Computed values

With r²SCAN+rVV10, we obtain for C4H4O4 in Pc a mean on site force constant (C) of 839 N/m, a mean on site force constant (H) of 212 N/m and a mean on site force constant (O) of 501 N/m. With r²SCAN, we obtain for K2Cd2O3 in #14 a mean on site force constant (K) of 44 N/m, a mean on site force constant (Cd) of 151 N/m and a mean on site force constant (O) of 119 N/m.